Simulation summary

At the a mean-field microkinetic model on r2SCAN+rVV10//rev-vdW-DF2 (worse than guessing on published processes) level, PtSi deposition on the Si-terminated (011) face of PtSi (indexed with b < a < c) by thermal ALD with successive exposures to Pt(CH3)2(CO)2, SiHCl3 and H2 (doses: 10 Pa for 2 s then 100 Pa for 10 s then 100 Pa for 10 s, with 5 s purges) (remark: this model missed its lab check; growth from the precursor alone may be false; the model has no sink for the precursor's carbon, so any that stays limits growth; saturation is unsure, as dense layers rebuild the surface; no growth of PtSi, with solid SiC favoured; that may be false, as this functional puts deposition too far uphill) shows a net per-cycle Pt growth at 100 °C of 0.00 atoms/nm² and a net per-cycle Si growth at 100 °C of 0.00 atoms/nm².